Computed values

[r2SCAN] MgHfPd₂Ga₂ intermetallic (No. 164): reflectance (450 nm) = 47 %, reflectance (550 nm) = 43 %, reflectance (633 nm) = 54 %, reflectance (650 nm) = 55 %